DFT results

formula & space group & functional & result \\
\hline
CsCrPuS$_3$ & Cmcm & r2SCAN+rVV10 & closest Cr–S contact distance 2.36 angstrom; closest Pu–S contact distance 2.76 angstrom; closest Cs–S contact distance 3.55 angstrom \\
La$_{12}$Cu$_5$In & Immm & DFT (r2SCAN) & shortest Cu–Cu distance 2.59 angstrom; closest La–Cu contact distance 2.96 angstrom; closest La–In contact distance 3.51 angstrom \\
Sc$_3$Mn$_2$Ga$_9$ & Immm & DFT (r2SCAN) & shortest Ga–Ga distance 2.47 angstrom; closest Mn–Ga contact distance 2.59 angstrom; closest Sc–Ga contact distance 2.95 angstrom \\
SnTe (tin(II) telluride) & Cmcm & r2SCAN+rVV10 & closest Sn–Te contact distance 2.91 angstrom \\
Y$_2$Au$_3$ZnAl$_4$ & P-4m2 & DFT (r2SCAN) & closest Au–Al contact distance 2.46 angstrom; closest Zn–Al contact distance 2.56 angstrom; closest Y–Al contact distance 3.23 angstrom \\
Pd$_5$Bi & Cmme & DFT (r2SCAN) & shortest Pd–Pd distance 2.79 angstrom; closest Pd–Bi contact distance 2.82 angstrom \\
EuCu$_5$In & R-3m & DFT (r2SCAN) & shortest Cu–Cu distance 2.49 angstrom; closest Cu–In contact distance 2.66 angstrom; closest Eu–Cu contact distance 2.91 angstrom \\
Co$_4$Ni$_4$Ir & I4/mmm & DFT (r2SCAN) & shortest Co–Co distance 2.39 angstrom; shortest Ni–Ni distance 2.46 angstrom; closest Co–Ir contact distance 2.53 angstrom \\
K$_3$La(PO$_4$)$_2$ & P2$_1$/m & DFT (r2SCAN) & closest P–O contact distance 1.52 angstrom; closest La–O contact distance 2.39 angstrom; closest K–O contact distance 2.68 angstrom \\
ZrSe$_2$Cl$_{12}$ & Fdd2 & r2SCAN+rVV10 & closest Se–Cl contact distance 2.18 angstrom; closest Zr–Cl contact distance 2.47 angstrom \\
LaMgPdSn$_2$ & I-4m2 & DFT (r2SCAN) & closest Mg–Sn contact distance 2.75 angstrom; closest Pd–Sn contact distance 2.75 angstrom; closest La–Sn contact distance 3.46 angstrom \\
Mg$_3$VNi$_2$ & Fd-3m & DFT (r2SCAN) & closest V–Ni contact distance 2.44 angstrom; closest Mg–Ni contact distance 2.78 angstrom \\